Simulation summary

The (010) surface of CrB-type HfAl (Cmcm) was studied in DFT (r2SCAN), where its work function equals 4.67 eV.
Within r²SCAN+rVV10, a (013)-oriented surface of TaRu2 (Pnma) is found to have a work function of 4.78 eV.
A (110)-oriented surface of Ca2PtN2 (I4/mmm) was studied in DFT (r2SCAN), where its work function equals 3.28 eV.
A (130)-oriented surface of BaMg5Au3 (Cmcm) was studied in DFT (r2SCAN), where its work function equals 3.29 eV.
Within DFT (r2SCAN), a (221)-oriented surface of TiVTc2 (Fm-3m) is found to have a work function of 4.01 eV.
Within DFT (r2SCAN), a (113)-oriented surface of LaCuAl6 (P4/mmm) is found to have a work function of 4.17 eV.
Within r²SCAN+rVV10, the (112) surface of YSc2Te (Cmcm) is found to have a work function of 3.35 eV.
A (021)-oriented surface of HfAg3 (Pmmn) was studied in DFT (r2SCAN), where its work function equals 4.34 eV.